First-principles data

- diamond cubic silicon, H-Pd pair (H_i–Pd_Si), charge state +1: r2SCAN (remark: such values missed their lab check; one k-point can split like atoms by about 0.3 eV; the frozen core may make Si's shifts 10 to 20% too large) initial-state Si 2p BE shift vs. the perfect crystal (avg. of 2 atoms, 3.9 Å from defect center) 0.33 eV, initial-state Si 2p BE shift vs. the perfect crystal (avg. of 2 atoms, 4.3 Å from defect center) 0.30 eV
- ZrSiO4 (space group I41/amd), interstitial H, charge +1: r2SCAN (remark: such values missed their lab check; the frozen core may make Si's shifts 10 to 20% too large) initial-state Si 2p core-level binding energy shift relative to the pristine crystal for an atom 2.2 Å from the defect center 0.80 eV, initial-state Si 2p core-level binding energy shift relative to the pristine crystal for an atom 2.5 Å from the defect center 0.35 eV, initial-state Si 2p core-level binding energy shift relative to the pristine crystal for an atom 3.3 Å from the defect center 0.26 eV
- 4H-silicon carbide (space group P6_3mc, hexagonal), O-C pair (O_C–C_Si), 4H polytype, +2 charge state, Si site with 4 C neighbors at 1.88–1.89 Å and C site with 4 Si neighbors at 1.88–1.90 Å: r2SCAN (remark: such values missed their lab check; the frozen core may make Si's shifts 10 to 20% too large) initial-state Si 2p BE shift vs. the perfect crystal (avg. of 3 atoms, 2.5 Å from defect center) 1.57 eV, initial-state Si 2p BE shift vs. the perfect crystal (avg. of 3 atoms, 3.9 Å from defect center) 0.87 eV
- α-quartz silicon dioxide (space group P3_221, trigonal), S-Ga pair (S_O–Ga_Si), charge state +1: r2SCAN (remark: such values missed their lab check) initial-state ΔE_B(Si 2p), defective minus perfect crystal, for a single atom 3.2 Å from the defect centre (lower signed value of 2 site types there) 0.36 eV, Si 2p BE(defective) − BE(pristine), initial state only, single atom, higher-valued of 2 kinds of site at 3.2 Å from the defect centre 1.32 eV, initial-state O 1s core-level binding energy shift relative to the pristine crystal for an atom 3.3 Å from the defect center 0.63 eV, initial-state O 1s core-level binding energy shift relative to the pristine crystal for an atom 3.4 Å from the defect center 1.27 eV, initial-state Si 2p core-level binding energy shift relative to the pristine crystal for an atom 3.7 Å from the defect center 1.66 eV, initial-state ΔE_B(O 1s), defective minus perfect crystal, for a single atom 4.0 Å from the defect centre (lower signed value of 2 site types there) 1.10 eV